r2SCAN run on Zr2SiN4 (P63/mmc) finished: magnetization M = 0.0 Bohr magnetons per atom
r2SCAN run on V6InSn (Pmma), (010) surface finished: E_surf = 1.9 J m⁻²
r2SCAN run on NiAlSi2P4 (I-42m) finished: compression modulus = 107 GPa
r2SCAN run on Li6BeI8 (Fm-3m) finished: shear modulus of elasticity = 11 GPa, E = 28 GPa